{"formula": "Si2GeN4", "sg": "P21/m", "case": "C_N defect (site 2 of 4), site fraction 1/16", "xc": "WC", "total spin moment per cell [μ_B]": 1, "largest local spin magnetic moment μ_spin [μ_B]": 0.372}